With LAK on r2SCAN geometries, we obtain for an O atom (bonded to 2 In and 2 Zn; 3.27 Å from the defect) at an O vacancy holding one H (charge +1; as H on metal; the missing O was bonded to 3 In; nearest metals In at 2.0 Å, In at 2.2 Å, In at 2.3 Å, Ga at 3.2 Å and Zn at 3.6 Å) in underdense amorphous InGaZnO₄ of density 4.75 g/cm³ (remark: such values missed their lab check; a learned potential made the glass) a ¹⁷O NMR quadrupolar coupling parameter C_Q of -2.90 MHz. With PBE0-D3(BJ)//ωB97X-D3(BJ), we obtain for gaseous Nb(NtBu)(NEt2)2 (name: (tert-butylimido)bis(diethylamido)niobium) (remark: not checked against measurements) a vertical ionization energy of 5.91 eV, an AIE (cation rearranges) of 5.44 eV, a vertical electron affinity (VEA) of 0.18 eV, an electron affinity (adiabatic) of 0.33 eV and a VDE (anion) of 0.32 eV. Calculations on the reaction Si-H* + EtOH → Si-OEt* + H2 (EtOH = ethanol) on Si(100)-2×1:H, with a single H on every dimer atom (A = 1.18 nm², P = 10 Pa) with transition-state theory on optB88-vdW//r2SCAN+rVV10 (remark: r2SCAN+rVV10 missed its lab check on sticking probabilities; with estimated vibrations) yield a log10 of the rate constant from the adsorbed state in s⁻¹ at 250 °C of -0.8. With transition-state theory on r2SCAN+rVV10, we obtain for the reaction [C6H6N]* + TaCl5 → Cl* + [C6H6N]TaCl4 at a full inhibitor layer of aniline (bound by aniline → C6H6N* + ½ H2; 5.4 per nm²) on pristine Cu(111) (A = 1.48 nm², P = 10 Pa) (remark: not checked against measurements; a lower path may exist; an inhibitor lifts off the surface, over an unknown barrier; from a constrained structure, not a true saddle; the final products' energy is unknown; the top may be a constrained point on the way into the layer; with estimated vibrations) a log10 of the net rate per site in s⁻¹ at 250 °C, ignoring competing reactions of -59.0, a log10 of the net rate per site in s⁻¹ at 400 °C, ignoring competing reactions of -45.9 and a log10 of the net rate per site in s⁻¹ at 550 °C, ignoring competing reactions of -37.5. Calculations on bis(cyclopentadienyl)ruthenium adsorbed on a full inhibitor layer of butylphosphonic acid (bound by BuPO3H2 → PC4H10O3* + ½ H2; 5.7 per nm²) on pristine Ru(0001) (simulation cell cross-section 1.57 nm²) with optB88-vdW//r2SCAN+rVV10 (remark: not checked against measurements; the reference layer relaxed to a lower form) yield a molecular E_ads, negative for exothermic adsorption of -0.72 eV. With HSE06 on r2SCAN geometries, we obtain for an O atom (bonded to 1 In, 1 Ga and 2 Zn; 3.15 Å from the defect) at interstitial H (charge -1; as H on metal; nearest metals In at 1.9 Å, In at 2.1 Å, In at 2.9 Å, In at 3.2 Å and In at 3.7 Å) in amorphous In-Ga-Zn oxide (In:Ga:Zn = 3:1:1) (remark: such values missed their lab check; a learned potential made the glass; usually not the lowest form at this charge; includes a lasting rearrangement of the glass; the sign means little, as η is near 1) a ¹⁷O NMR quadrupolar coupling parameter C_Q of -2.58 MHz. With r2SCAN meta-GGA, we obtain for substitutional Be in diamond-cubic germanium in Fd-3m, cubic (q = -2) a diagonal element of the isotropic on-site force-constant matrix of Be of 8.5 eV/Å². With r2SCAN+rVV10, we obtain for a 2-atom Mo cluster on α-cristobalite SiO2(101) with 2.4 OSiMe3 and 2.4 OH per nm² (remark: this method missed its lab check; reactions weren't searched for, so a lower one may exist) a relative energy of the surface-bond-cleaving geometry versus the lowest-lying intact geometry of -0.33 eV. Calculations on CH3F adsorbed on hydroxylated monoclinic HfO2(-111), with 2.3 terminal OH and 2.3 bridging OH per nm² (coverage 0.76 per nm², intact) with HSE06-D3//r2SCAN+rVV10 (remark: not checked against measurements) yield an E_ads (negative for stable adsorption) of -0.70 eV. Calculations on a metal with a share of the trapped electrons at an O vacancy (charge 0) in In-Ga-Zn oxide (amorphous, 5:1:3 metal atomic ratio) with HSE06 on r2SCAN geometries (remark: such values missed their lab check; a learned potential made the glass) yield an arithmetic mean of the unsigned ⁷¹Ga quadrupole couplings C_Q (eQV_zz/h) at 4 such gallium sites of 18.7 MHz, a minimum absolute ⁷¹Ga quadrupolar coupling constant C_Q among 4 sites where that atom is Ga of 13.3 MHz, a maximum absolute ⁷¹Ga quadrupolar coupling constant C_Q among 4 sites where that atom is Ga of 28.0 MHz and a standard deviation (1σ) of the magnitude of the ⁷¹Ga quadrupolar coupling constant C_Q over 4 sites where that atom is Ga of 6.6 MHz. With harmonic transition-state theory on RPBE//rev-vdW-DF2, we obtain for the reaction CHOH* → HCO* + H* on Sc/Si-terminated ScSi(010) (axes c < a < b) (remark: the program warned about an electronic state) a log10 of the forward rate constant in s⁻¹ at 200 °C of 8.7, a log10 of the forward rate constant in s⁻¹ at 300 °C of 9.5, a log10 of the forward rate constant in s⁻¹ at 400 °C of 10.1 and a log10 of the reverse reaction rate per site in s⁻¹ at unit coverages and 300 °C of -2.6. With PBEsol ΔSCF on HSE06 geometries, we obtain for an O atom (bonded to 4 Hf at 2.15 to 2.33 Å; 2.2 Å into the amorphous HfO2 from the interface) in a stack of HfO₂ on SiO₂ (both amorphous) (remark: atoms' shifts narrowly missed their lab check; one small model of the interface) an oxygen 1s binding energy minus its average over the interior of the amorphous HfO₂ layer of 0.00 eV, an initial-state contribution to the O 1s core-level shift relative to the mean line inside the amorphous HfO₂ of 0.06 eV and an O 1s final-state shift vs. the mean BE inside the a-HfO₂ layer of -0.06 eV. With DFT (PBEsol), we obtain for polar orthorhombic (Pca21) HfO₂ with Gd on 6.25% of the cation sites and F on 3.12% of the anion sites (0 GPa, Hf₃₀Gd₂O₆₂F₂ quasirandom supercell, single configuration) (remark: not checked against measurements) an average high-frequency dielectric constant ε_∞ of 5.03. With DFT (PBEsol), we obtain for layered hexagonal phase of Ga₀.₇₅Sc₀.₂₅N with an indium cation fraction of 4.17%, constrained to stay flat (0 GPa, Ga₃₄Sc₁₂In₂N₄₈ quasirandom supercell, single configuration) (remark: not checked against measurements) a lattice constant a of 3.433 Å and a unit-cell edge c of 4.591 Å. With rev-vdW-DF2//r2SCAN+rVV10, we obtain for the reaction Ru(tmm)(CO)3 → Ru(tmm)(CO)2* + CO* (Ru(tmm)(CO)3 = tricarbonyl(trimethylenemethane)ruthenium) at a full inhibitor layer of 1-hexyne (bound by BuCCH → C6H9* + ½ H2; 5.6 per nm²) on bare TiN(100) (1.78 nm² cell) (remark: not checked against measurements; a higher saddle may lie on the way; a spectator ligand has slipped on or left its metal; an unconfirmed saddle; its electronic state is in doubt; the inhibitors move aside, over an unknown barrier) an activation barrier from the adsorbed state of 2.91 eV. With rev-vdW-DF2, we obtain for CHCHCHCCCHO* + O* -> CCHCHCCCHO* + OH* on Rh (211) a stretched C-H bond length in the TS geometry (bond breaking) of 1.36 Å, a H-O bond length in the transition state (forming bond) of 1.26 Å, a magnitude of the TS imaginary frequency with the slab atoms held fixed of 1486 cm-1, a net Bader charge on the adsorbate in the activated complex of -1.44 e and a ZPE correction to the forward barrier of -0.12 eV.